DFT results

Q: What does PBEsol on r2SCAN geometries give for an extra Ir atom in amorphous TiO2 (charge +1, mean over cells) (remark: not checked against measurements; a learned potential made the glass)?
A: The diffusion barrier for 10 Å of travel starting at the global-minimum site is 2.49 eV.

Task: estimate the r2SCAN+rVV10 on r2SCAN geometries result for an additional tin atom in the amorphous Si4O5N2 matrix (charge: 0, configurational average over supercells) (remark: not checked against measurements; a learned potential made the glass; a lower path may be missing).
Answer: diffusion barrier for 10 Å of travel starting at the global-minimum site 3.49 eV

Q: What does r2SCAN+rVV10 on r2SCAN geometries give for an additional calcium atom in the amorphous La2Si2O7 matrix (charge: +2, configurational average over supercells) (remark: not checked against measurements; a learned potential made the glass)?
A: The diffusion barrier for 10 Å of travel starting at the global-minimum site is 2.33 eV.

Q: What does HSE06 on r2SCAN geometries give for an extra Cd atom in porous organosilicate glass (SiCOH) with two methyl groups to three Si (charge 0, mean over cells) (remark: not checked against measurements; the glass is a bond-switching model)?
A: The diffusion barrier for 10 Å of travel starting at the global-minimum site is 0.04 eV.

Task: estimate the DD-PBE0 on r2SCAN geometries result for an interstitial La atom in densified a-SiO2 (charge: +1, configurational average over supercells) (remark: not checked against measurements; the glass is a bond-switching model).
Answer: diffusion barrier for 10 Å of travel starting at the global-minimum site 3.45 eV

Task: estimate the r2SCAN+rVV10 on r2SCAN geometries result for Co_i in Si-rich a-SiN:H with 13 at.% H (charge: +1, configurational average over supercells) (remark: not checked against measurements; the glass is a bond-switching model).
Answer: diffusion barrier for 10 Å of travel starting at the global-minimum site 2.28 eV

Task: estimate the r2SCAN+rVV10 on r2SCAN geometries result for Sc dissolved interstitially in low-k organosilicate glass (SiCOH) with two CH3 groups for every three Si (charge: +1, configurational average over supercells) (remark: not checked against measurements; the glass is a bond-switching model; charge or spin leaves the guest in some cells; an electronic state is unsure; a saddle is unconfirmed; a lower path may be missing).
Answer: diffusion barrier for 10 Å of travel starting at the global-minimum site 4.14 eV

Task: estimate the HSE06 on r2SCAN geometries result for an additional yttrium atom in the amorphous Zr2Al2O7 matrix (charge: +3, configurational average over supercells) (remark: not checked against measurements; a learned potential made the glass; a lower path may be missing).
Answer: diffusion barrier for 10 Å of travel starting at the global-minimum site 4.34 eV

Task: estimate the r²SCAN result for an additional nickel atom in the amorphous La2O3 matrix (charge: +2, configurational average over supercells) (remark: not checked against measurements; a learned potential made the glass; may be too low, as a lower state was found).
Answer: diffusion barrier for 10 Å of travel starting at the global-minimum site 2.80 eV